* a-HfO$_2$ with 6.7 F/nm², (cyclopentadienyl)tris(dimethylamido)hafnium adsorbed, 1.19 nm² supercell: transition-state theory on HSE06-D3(BJ)//r2SCAN+rVV10 (remark: not checked against measurements; one patch of a glass that a learned potential made; the slab has a lower form) Arrhenius activation energy E$_a$,des for desorption of the intact molecule, T = 250 °C 2.24 eV, log10 k$_{des}$ (k$_{des}$ in s⁻¹) for desorption of the intact molecule at 150 °C -3.7, log10 k$_{des}$ (k$_{des}$ in s⁻¹) for desorption of the intact molecule at 250 °C 1.5, log10 k$_{des}$ (k$_{des}$ in s⁻¹) for desorption of the intact molecule at 350 °C 4.9, log10 k$_{des}$ (k$_{des}$ in s⁻¹) for desorption of the intact molecule at 450 °C 7.4
* distorted cubic TaN(100), bare, MoOF4 adsorbed, 1.54 nm² supercell: transition-state theory on r2SCAN+rVV10 (remark: not checked against measurements; a structure isn't fully relaxed; the ideal slab's distortion is peculiar to this cell) Arrhenius activation energy E$_a$,des for desorption of the intact molecule, T = 250 °C 6.46 eV, log10 of the desorption prefactor of the molecularly adsorbed species in s⁻¹ at 250 °C 19.0, log10 k$_{des}$ (k$_{des}$ in s⁻¹) for desorption of the intact molecule at 150 °C -58.1, log10 k$_{des}$ (k$_{des}$ in s⁻¹) for desorption of the intact molecule at 250 °C -43.3, log10 k$_{des}$ (k$_{des}$ in s⁻¹) for desorption of the intact molecule at 350 °C -33.3, log10 k$_{des}$ (k$_{des}$ in s⁻¹) for desorption of the intact molecule at 450 °C -26.1
* amorphous SiO2 with 4.1 OH per nm², dicarbonyl(cyclopentadienyl)(ethyl)ruthenium adsorbed on a full inhibitor layer of acetic acid (bound by AcOH + OH* → C2H3O2* + H2O; 3.4 per nm²), 1.45 nm² cell: transition-state theory on HSE06-D3(BJ)//r2SCAN+rVV10 (remark: not checked against measurements; one patch of a glass that a learned potential made; the slab has a lower form; with estimated vibrations) Arrhenius activation energy E$_a$,des for desorption of the intact molecule, T = 250 °C 0.64 eV, log10 k$_{des}$ (k$_{des}$ in s⁻¹) for desorption of the intact molecule at 150 °C 10.3, log10 k$_{des}$ (k$_{des}$ in s⁻¹) for desorption of the intact molecule at 250 °C 11.8, log10 k$_{des}$ (k$_{des}$ in s⁻¹) for desorption of the intact molecule at 350 °C 12.7
* clean ruthenium (0001) surface, HfCl4 adsorbed on a full inhibitor layer of benzenethiol (bound by PhSH → C6H5S* + ½ H2; 1.9 per nm²), less one molecule per cell,, 1.57 nm² supercell: transition-state theory on optB88-vdW//r2SCAN+rVV10 (remark: not checked against measurements; with estimated vibrations) Arrhenius activation energy E$_a$,des for desorption of the intact molecule, T = 250 °C 2.52 eV, log10 k$_{des}$ (k$_{des}$ in s⁻¹) for desorption of the intact molecule at 150 °C -12.4, log10 k$_{des}$ (k$_{des}$ in s⁻¹) for desorption of the intact molecule at 250 °C -6.7, log10 k$_{des}$ (k$_{des}$ in s⁻¹) for desorption of the intact molecule at 350 °C -2.8
* bare W(110), WOCl4 adsorbed on a full inhibitor layer of butanethiol (bound by BuSH → C4H9S* + ½ H2; 6.1 per nm²), less one molecule per cell,, 1.48 nm² cell: transition-state theory on rev-vdW-DF2//r2SCAN+rVV10 (remark: not checked against measurements; it binds more strongly between the inhibitors; the adsorbed precursor is ionized, so this holds only at about one per cell; the reference layer relaxed to a lower form; with estimated vibrations) Arrhenius activation energy E$_a$,des for desorption of the intact molecule, T = 400 °C 1.32 eV, log10 k$_{des}$ (k$_{des}$ in s⁻¹) for desorption of the intact molecule at 250 °C 4.0, log10 k$_{des}$ (k$_{des}$ in s⁻¹) for desorption of the intact molecule at 400 °C 6.8, log10 k$_{des}$ (k$_{des}$ in s⁻¹) for desorption of the intact molecule at 550 °C 8.6
* a-Al$_2$O$_3$ with an OH site density of 7.2 sites/nm², bis(acetylacetonato)dioxomolybdenum adsorbed on a full inhibitor layer of aniline (bound by aniline + OH* → C6H6N* + H2O; 4.5 per nm²), 1.11 nm² supercell: transition-state theory on HSE06-D3(BJ)//r2SCAN+rVV10 (remark: not checked against measurements; crowded by its periodic images; one patch of a glass that a learned potential made; the slab has a lower form; with estimated vibrations) Arrhenius activation energy E$_a$,des for desorption of the intact molecule, T = 250 °C 0.80 eV, log10 k$_{des}$ (k$_{des}$ in s⁻¹) for desorption of the intact molecule at 150 °C 9.0, log10 k$_{des}$ (k$_{des}$ in s⁻¹) for desorption of the intact molecule at 250 °C 10.9, log10 k$_{des}$ (k$_{des}$ in s⁻¹) for desorption of the intact molecule at 350 °C 12.1
* clean (100) surface of TiN, MoCl5 adsorbed on a full inhibitor layer of phenylphosphonic acid (bound by PhPO3H2 → PC6H6O3* + ½ H2; 4.5 per nm²), less one molecule per cell,, 1.78 nm² supercell: transition-state theory on rev-vdW-DF2//r2SCAN+rVV10 (remark: not checked against measurements; each molecule is taken to wait as the bound ion; the adsorbed precursor is ionized, so this holds only at about one per cell; with estimated vibrations) Arrhenius activation energy E$_a$,des for desorption of the intact molecule, T = 400 °C 1.51 eV, log10 k$_{des}$ (k$_{des}$ in s⁻¹) for desorption of the intact molecule at 250 °C 2.3, log10 k$_{des}$ (k$_{des}$ in s⁻¹) for desorption of the intact molecule at 400 °C 5.5, log10 k$_{des}$ (k$_{des}$ in s⁻¹) for desorption of the intact molecule at 550 °C 7.6
* clean copper (111) surface, bis(ethylcyclopentadienyl)ruthenium adsorbed on a full inhibitor layer of imidazole (bound by imidazole → C3H3N2* + ½ H2; 6.1 per nm²), less one molecule per cell,, 1.48 nm² supercell: transition-state theory on optB88-vdW//r2SCAN+rVV10 (remark: not checked against measurements; with estimated vibrations) Arrhenius activation energy E$_a$,des for desorption of the intact molecule, T = 250 °C 0.76 eV, log10 k$_{des}$ (k$_{des}$ in s⁻¹) for desorption of the intact molecule at 150 °C 9.2, log10 k$_{des}$ (k$_{des}$ in s⁻¹) for desorption of the intact molecule at 250 °C 11.0, log10 k$_{des}$ (k$_{des}$ in s⁻¹) for desorption of the intact molecule at 350 °C 12.1
* clean molybdenum (110) surface, (tert-butylimido)tris(dimethylamido)tantalum adsorbed on a full inhibitor layer of aniline (bound by aniline → C6H6N* + ½ H2; 2.6 per nm²), less one molecule per cell,, 1.54 nm² supercell: transition-state theory on r2SCAN+rVV10 (remark: not checked against measurements; its electronic state is in doubt; with estimated vibrations) Arrhenius activation energy E$_a$,des for desorption of the intact molecule, T = 250 °C 1.05 eV, log10 of the desorption prefactor of the molecularly adsorbed species in s⁻¹ at 250 °C 19.8, log10 k$_{des}$ (k$_{des}$ in s⁻¹) for desorption of the intact molecule at 150 °C 7.2, log10 k$_{des}$ (k$_{des}$ in s⁻¹) for desorption of the intact molecule at 250 °C 9.7, log10 k$_{des}$ (k$_{des}$ in s⁻¹) for desorption of the intact molecule at 350 °C 11.3
* amorphous Si$_3$N$_4$ with 4.3×10¹⁴ cm⁻² NH$_2$ and 4.3×10¹⁴ cm⁻² NH, tricarbonyl(trimethylenemethane)ruthenium adsorbed on a full inhibitor layer of octylphosphonic acid (bound by OctPO3H2 + NH2* → PC8H18O3* + NH3; 4.3 per nm²), less one molecule per cell,, 1.16 nm² supercell: transition-state theory on rev-vdW-DF2//r2SCAN+rVV10 (remark: not checked against measurements; energies may be too low, as the slab itself rearranged; one patch of a glass that a learned potential made; the reference layer relaxed to a lower form; the slab has a lower form; with estimated vibrations) Arrhenius activation energy E$_a$,des for desorption of the intact molecule, T = 250 °C 0.52 eV, log10 k$_{des}$ (k$_{des}$ in s⁻¹) for desorption of the intact molecule at 150 °C 11.4, log10 k$_{des}$ (k$_{des}$ in s⁻¹) for desorption of the intact molecule at 250 °C 12.6